Formula & System & Functional & Remark & Result \\
\hline
added Nb atom in a-TiN & relaxation started from the biggest holes in the network, averaged over sites & PBEsol on r2SCAN geometries & the same calculation in r2SCAN missed its lab check; a learned potential made the glass; the glass settled further at some sites; some hops don't start from their lowest state; single hops understate the barrier to diffusion & lowest single-hop migration barrier 2.22 eV; transition-state solution energy for the easiest hop, relative to bulk niobium 2.31 eV \\
an extra B atom in amorphous W50Si20N30 & relaxed from the largest voids, mean over sites & PBEsol on r2SCAN geometries & the same calculation in r2SCAN missed its lab check; a learned potential made the glass; the glass settled further at some sites; some hops end in hardly any well; single hops understate the barrier to diffusion & lowest single-hop migration barrier 0.97 eV; transition-state solution energy for the easiest hop, relative to bulk boron 0.91 eV \\
an extra Zr atom in amorphous Ru72B28 & relaxed from the largest voids, mean over sites & PBEsol on r2SCAN geometries & the same calculation in r2SCAN missed its lab check; a learned potential made the glass; some hops don't start from their lowest state; other atoms move most in some hops; single hops understate the barrier to diffusion & lowest single-hop migration barrier 2.11 eV \\
added Si atom in a-Ru$_{50}$Zr$_{50}$ & relaxation started from the biggest holes in the network, averaged over sites & PBEsol on r2SCAN geometries & the same calculation in r2SCAN missed its lab check; a learned potential made the glass; some hops don't start from their lowest state; single hops understate the barrier to diffusion & lowest single-hop migration barrier 1.04 eV \\
an extra Zn atom in amorphous Ta50C25N25 & relaxed from the largest voids, mean over sites & r2SCAN & this method missed its lab check; a learned potential made the glass; single hops understate the barrier to diffusion & lowest single-hop migration barrier 1.53 eV; transition-state solution energy for the easiest hop, relative to bulk zinc 2.53 eV \\
added Ta atom in a-W$_{64}$B$_{20}$N$_{16}$ & relaxation started from the biggest holes in the network, averaged over sites & r2SCAN & this method missed its lab check; a learned potential made the glass; other atoms move most in some hops; single hops understate the barrier to diffusion & lowest single-hop migration barrier 2.32 eV; transition-state solution energy for the easiest hop, relative to bulk tantalum 2.69 eV \\
added Bi atom in a-Ni$_{50}$Ta$_{50}$ & relaxation started from the biggest holes in the network, averaged over sites & RPBE on r2SCAN geometries & the same calculation in r2SCAN missed its lab check; a learned potential made the glass; single hops understate the barrier to diffusion & lowest single-hop migration barrier 1.48 eV \\
added Ga atom in a-Ta$_{50}$C$_{25}$N$_{25}$ & relaxation started from the biggest holes in the network, averaged over sites & r2SCAN & this method missed its lab check; a learned potential made the glass; the glass settled further at some sites; single hops understate the barrier to diffusion & lowest single-hop migration barrier 2.29 eV; transition-state solution energy for the easiest hop, relative to bulk gallium 3.14 eV \\
added Sb atom in a-W$_2$C & relaxation started from the biggest holes in the network, averaged over sites & r2SCAN & this method missed its lab check; a learned potential made the glass; other atoms move most in some hops; single hops understate the barrier to diffusion & lowest single-hop migration barrier 2.40 eV \\
an extra La atom in amorphous Ru50Ti50 & relaxed from the largest voids, mean over sites & RPBE on r2SCAN geometries & the same calculation in r2SCAN missed its lab check; a learned potential made the glass; single hops understate the barrier to diffusion & lowest single-hop migration barrier 1.18 eV \\
an extra Sn atom in amorphous Ti35Al15N50 & relaxed from the largest voids, mean over sites & r2SCAN & this method missed its lab check; a learned potential made the glass; other atoms move most in some hops; single hops understate the barrier to diffusion & lowest single-hop migration barrier 2.09 eV; transition-state solution energy for the easiest hop, relative to bulk tin 3.94 eV \\